Computed values

Calculations on a lone Pt adatom on stepped Au(111) at the B step (triangular microfacet) with transition-state theory on RPBE with r2SCAN+rVV10's prefactor (remark: the same calculation in r2SCAN+rVV10 missed its lab check on barriers; the adatom is metastable, as it's lower once it enters or rearranges the surface; only a scale, as the barrier is under 3 kT) yield a hop frequency per pathway on the terrace at 250 °C of 8.5e+10 s⁻¹ and a hop frequency per pathway on the terrace at 400 °C of 1.6e+11 s⁻¹. Calculations on a single Al adatom at a close-packed step on vicinal Ta(110) with transition-state theory on RPBE with PBEsol's prefactor (remark: the same calculation in r2SCAN+rVV10 missed its lab check on barriers) yield a hop frequency per pathway on the terrace at 25 °C of 3.7e+06 s⁻¹, a hop frequency per pathway on the terrace at 100 °C of 6.2e+07 s⁻¹, a hop frequency per pathway on the terrace at 250 °C of 1.5e+09 s⁻¹ and a hop frequency per pathway on the terrace at 400 °C of 9.1e+09 s⁻¹.